## copper chromium disulfide(11-20) in R3m, No. 160, film thickness 3.5 Å
PBEsol results
mean distance to the nearest neighbour: 2.215 Å
distance between the film's outermost nuclei: 2.136 Å
shortest distance between two atoms: 2.201 Å

## Ca2Ag3In2(001) in C2/m, No. 12, film thickness 6.5 Å
r2SCAN results
mean distance to the nearest neighbour: 2.907 Å
distance between the film's outermost nuclei: 5.466 Å
shortest distance between two atoms: 2.735 Å

## CmPd3(111) in Pm-3m, No. 221, film thickness 4.7 Å
PBEsol results
remark: not the ground state
mean distance to the nearest neighbour: 2.773 Å
distance between the film's outermost nuclei: 2.648 Å
shortest distance between two atoms: 2.733 Å

## La4Au2Ag3 in P-3m1, (10-10) surface, 8.8 Å film
r2SCAN results
mean distance to the nearest neighbour: 2.995 Å
distance between the film's outermost nuclei: 7.768 Å
shortest distance between two atoms: 2.829 Å

## Ce2O2S in P-3m1, (11-20) surface, 7.8 Å film
PBEsol results
mean distance to the nearest neighbour: 2.348 Å
distance between the film's outermost nuclei: 5.918 Å
shortest distance between two atoms: 2.195 Å

## L12 PtNi3(311) in Pm-3m, No. 221, film thickness 6.5 Å
PBEsol results
mean distance to the nearest neighbour: 2.431 Å
distance between the film's outermost nuclei: 5.164 Å
shortest distance between two atoms: 2.376 Å

## In4GaAsSb4 in I-4m2, (100) surface, 4.5 Å film
r2SCAN results
mean distance to the nearest neighbour: 2.693 Å
distance between the film's outermost nuclei: 3.285 Å
shortest distance between two atoms: 2.586 Å

## Nb6Mo(100) in C2/m, No. 12, film thickness 15.3 Å
r2SCAN results
mean distance to the nearest neighbour: 2.762 Å
distance between the film's outermost nuclei: 14.01 Å
shortest distance between two atoms: 2.588 Å

## HfCuGe2 in P4/nmm, (101) surface, 3.5 Å film
r2SCAN results
mean distance to the nearest neighbour: 2.454 Å
distance between the film's outermost nuclei: 2.702 Å
shortest distance between two atoms: 2.324 Å

## TiNbSi(10-10) in P-62m, No. 189, film thickness 17.6 Å
r2SCAN results
mean distance to the nearest neighbour: 2.573 Å
distance between the film's outermost nuclei: 16.16 Å
shortest distance between two atoms: 2.483 Å

## CoNiCu3 in I4mm, (110) surface, 3.5 Å film
r2SCAN results
mean distance to the nearest neighbour: 2.414 Å
distance between the film's outermost nuclei: 1.734 Å
shortest distance between two atoms: 2.350 Å

## V2WFe in Fm-3m, (110) surface, 6.2 Å film
r2SCAN results
remark: doubtful
mean distance to the nearest neighbour: 2.550 Å
distance between the film's outermost nuclei: 4.266 Å
shortest distance between two atoms: 2.529 Å